DFT results

Task: estimate the r²SCAN result for orthorhombic copper tantalum sulfide [#31].
Answer: atomic volume 18.8 Å3/atom

Q: What does r²SCAN give for tetragonal Mg2AgIn [#139]?
A: The atomic volume is 20.2 Å3/atom.

Task: estimate the r²SCAN+rVV10 result for triclinic C11H13CrNO5S [#2].
Answer: atomic volume 10.1 Å3/atom

Task: estimate the r²SCAN result for Mg3InGa12 [P4/mmm].
Answer: atomic volume 18.4 Å3/atom

Task: estimate the r²SCAN result for orthorhombic NiSbF [#31].
Answer: atomic volume 16.9 Å3/atom

Q: What does r²SCAN give for Ta2CuP [P21/m]?
A: The atomic volume is 14.5 Å3/atom.

Q: What does r²SCAN+U give for SrCr2SnO6 [R3]?
A: The atomic volume is 11.5 Å3/atom.

Q: What does r²SCAN+rVV10 give for orthorhombic La3SnO [#44]?
A: The atomic volume is 27.9 Å3/atom.

Task: estimate the r²SCAN result for tetragonal Sr2Au7Ga [#115].
Answer: atomic volume 22.4 Å3/atom

Task: estimate the r²SCAN+U result for monoclinic Tl2HgUBr8 [#10].
Answer: atomic volume 39.1 Å3/atom

Task: estimate the r²SCAN+rVV10 result for monoclinic C17H16O3 [#7].
Answer: atomic volume 8.8 Å3/atom

Task: estimate the r²SCAN result for Ce2Rh2Ga [C2/c].
Answer: atomic volume 20.9 Å3/atom